First-principles data

Task: estimate the r²SCAN result for PdCu4Au5 [P4/mmm].
Answer: density of electronic states at εF 0.28 per eV per atom

Q: What does r²SCAN give for Sc5InGa2 [I4/mcm]?
A: The density of electronic states at εF is 0.56 per eV per atom.

Task: estimate the r²SCAN result for FeAm4OS6 [P63mc].
Answer: density of electronic states at εF 0.90 per eV per atom

Task: estimate the r²SCAN result for Y3Nb3Ru10B4 [Amm2].
Answer: density of electronic states at εF 0.52 per eV per atom